{"formula": "LiCuIn2Se4", "sg": "I-4, No. 82", "xc": "DFT (r2SCAN)", "atomic volume [Å³ per atom]": 25.3}
{"formula": "AgZn2InTe4", "sg": "I-42m, No. 121", "xc": "the study of doping limits (r²SCAN, against HSE06's band edges)", "n-type doping limit below the CBM [eV]": 0.39, "p-type pinning level E_pin − E_VBM [eV]": 0.22}
{"formula": "Mn5GeB2", "sg": "I4/mcm, No. 140", "xc": "DFT (r2SCAN)", "mass density [g cm⁻³]": 7.15, "energy relative to the most stable decomposition products [meV atom⁻¹]": 53, "E_coh [eV per atom]": 4.31, "N(EF) [per eV per atom]": 0.57}
{"formula": "BaPd2Sb2", "sg": "I4/mmm, No. 139", "case": "V_{Sb}^{×} center, Sb-rich limit", "xc": "DFT (r2SCAN)", "E_form [eV]": 1.97}